DFT results

GGA-PBEsol gives Mn substituting for V in TiVMo2N4 in P3m1 (1 in 4) (remark: doubtful: the cells may differ in a second way, such as a distortion that only some of them made, so their differences needn't come from the stated change) a DOS within ~0.4 eV of E<sub>F</sub> of 0.490 states/eV per atom.

PBEsol+D3 gives RbCl<sub>3</sub> in R-3m a formation enthalpy of -1.26 eV/atom.

LDA predicts that a (001)-oriented Cd<sub>2</sub>CuP<sub>2</sub>O<sub>8</sub> surface in P-1 (19.5 Å thick film) has a net magnetic moment μ of 0.08 μB/atom.

LDA gives a free-standing 2D crystal of Nb<sub>7</sub>S<sub>12</sub> in C2/m (1 monolayer) a theoretical band gap of 0.00 eV.

GGA-PBEsol gives P<sub>O</sub> (site 1 of 3) in Mg<sub>5</sub>ZnO<sub>6</sub> in P-4m2 (1 out of 12) a net μ<sub>spin</sub> per cell of 1 μ_B and a largest single-site spin moment (m<sub>max</sub>) of 0.318 μ_B.

HSE predicts that a (10-11)-oriented La<sub>2</sub>Pd<sub>6</sub>Sn surface in P-3m1 (7.7 Å thick film) (remark: doubtful: it includes the strain energy of another functional's geometry) has a surface energy per unit area of 1.04 J m-2.

r2SCAN+rVV10 predicts that Ag substituting for Se (site 1 of 2) in epsilon-InSe in P-6m2 (1 in 16) (remark: doubtful: the moment doesn't fit the electron count, so bands are partly filled on this k-mesh) has a net μ<sub>spin</sub> per cell of 0.778 μ_B and a largest single-site spin moment (m<sub>max</sub>) of 0.064 μ_B.

GGA-PBEsol gives Hf<sub>5</sub>TaC<sub>2</sub> in P3m1 a DOS within ~0.4 eV of E<sub>F</sub> of 0.764 states/eV per atom.

r²SCAN predicts that Zr<sub>2</sub>NiAsP in P6<sub>3</sub>/mmc has a formation enthalpy of -1.31 eV/atom.

r²SCAN gives a (001)-oriented Gd<sub>2</sub>ZrO<sub>5</sub> surface in Cmcm (5.4 Å thick film) (remark: doubtful: it includes the strain energy of another functional's geometry) a surface energy per unit area of 1.38 J m-2.

GGA-PBEsol gives a (010)-oriented LaCuO<sub>3</sub> surface in Ama2 (6.3 Å thick film) an EA of 4.08 eV.

r2SCAN+SOC gives the (10-11) surface of Au2Sn3 in R-3c (8.8 Å film) a DOS within ~0.2 eV of E<sub>F</sub> of 0.389 states/eV per atom.